Ca1 O3 Sn1 (No. 62) by DD-RSH-CAM with spin-orbit coupling => computed excess of the least direct gap over the band gap by DD-RSH-CAM 0.00 eV